InGaZnO4 (P2/m), substitutional Tc impurity at the Ga site, Ga and Zn ordered in rows, charge +2, spin 1, about Cs symmetry, nucleus: Tc with 5 O at 1.78 to 2.10 Å, part of the defect and with the most spin by DD-PBE0 on HSE06 geometries -> N↑ − N↓ in the atom's Voronoi cell 1.487 electrons